Compound & System & Method & Remark & Net spin moment (charge -1) [μB] \\
\hline
monoclinic HfO$_{2}$ & carbon at the oxygen position paired with barium at the hafnium position & hybrid DFT (HSE06) & Ba_Hf–C_O(-1) is lower with its parts further apart & 1 \\